AM05 predicts that Sr2TiFeO6 (Fm-3m) has an electronic density of states near the Fermi level (within about 0.2 eV) of 0.324 states/eV per atom, a spin polarization ratio near the Fermi energy of -98.26 % and a largest local magnetic moment (spin contribution) of 1.640 Bohr magnetons.
rVV10 predicts that ordered FeS0.5Se0.5 (P4mm) (remark: doubtful) has an electronic density of states near the Fermi level (within about 0.2 eV) of 0.639 states/eV per atom, an average vF of 2.659 10⁵ m/s, a polycrystalline shear modulus in the Voigt-Reuss-Hill approximation of 26.41 GPa, an E_VRH of 67.09 GPa, an elastic tensor component C11 of 132.1 GPa and an elastic tensor component C12 of 68.54 GPa.
r²SCAN+rVV10 gives B2 TiRh (Pm-3m) (remark: doubtful: the cell is unstable against strain in DFT) an elastic tensor component C11 of 154.3 GPa, an elastic tensor component C12 of 236.5 GPa and an elastic tensor component C44 of 63.00 GPa.
GGA-PBE gives CuInO2 (P3m1) (at 4 GPa) a unit cell dimension a of 3.452 Å, a c of 5.351 Å, a volumetric mass density of 6.326 g/cm3 and a mean nearest-neighbour distance of 2.070 Å.